First-principles data

Calculations on HgAlPSe in R3m with r²SCAN yield an effective mass of electrons of 0.10 m0.
Calculations on Mg2Al2S3Te2 in P-3m1 (at 4.5 GPa) with rVV10 (remark: without LO-TO splitting) yield a top zone-centre optical mode of 571 cm⁻¹.
With HSE06, we obtain for SrMn2Sb2 in P-3m1 ((0001) in-plane biaxial strain of -1%) (remark: not the ground state; doubtful: it relaxed to a cell whose proportions differ from the given one's by over 8%; without LO-TO splitting) a top zone-centre optical mode of 179 cm⁻¹.
With PBEsol, we obtain for Mg2Sb2Se3SI2 in Cm a static dielectric constant ε_0 of 31.7.